DFT (r2SCAN) run on Zn₄Ta₂O₉ (P3̄c1), (0001) biaxial strain, ε = -0.5% finished: volume per atom = 10.9 Å³/atom
GFN1-xTB (tight binding) run on GeSi2 (C2/m), +3% uniaxial strain along [100] finished: volume per atom = 23.1 Å³/atom